[HSE06@PBE] O9TeW2 in Cmmm, -1.2% strain applied along the [100] axis: calculated smallest direct gap = 3.103 eV
[DFT-HSE06] Cd2Mg2SeTe3 in Amm2, +2% strain along [001], no Poisson relaxation: calculated smallest direct gap = 1.864 eV
[DFT (LDA)] AlGa2InS6 in R3, +1.5% strain applied along the [11-20] axis: calculated smallest direct gap = 1.106 eV
[DFT-PBEsol] Cd5SSe4 in I-4m2: calculated smallest direct gap = 0.547 eV
[DFT-PBE] LuO3Y in P3m1, -0.5% strain applied along the [11-20] axis: calculated smallest direct gap = 4.360 eV
[HSE06@PBE] GaInO3 in R-3, (0001)-plane biaxial strain: -2.4%: calculated smallest direct gap = 3.597 eV; vs expt.: unstrained GaInO3 (β-Ga2O3 type, C2/m): band gap = 3.3 eV (approximate)
[DFT-PBEsol] Al4GaInN6 in Cm, -1.5% strain applied along the [100] axis: calculated smallest direct gap = 2.366 eV
[revPBE] O2Sn in I-42d: calculated smallest direct gap = 2.501 eV; vs expt.: O2Sn (P42/mnm): band gap = 3.5 eV (approximate)
[DFT-PBEsol] BaCaCl2F2 in P4mm, -1.6% strain applied along the [001] axis: calculated smallest direct gap = 4.912 eV
[DFT-PBEsol] CdHgZn3S5 in R3m, +1.6% biaxial strain in the (0001) plane: calculated smallest direct gap = 0.732 eV
[PBE+D3] MgO4SnZn2 in P-42m, +1.6% strain applied along the [001] axis: calculated smallest direct gap = 0.881 eV
[HSE06@PBE] MgTaNbO6 in P42nm: calculated smallest direct gap = 4.453 eV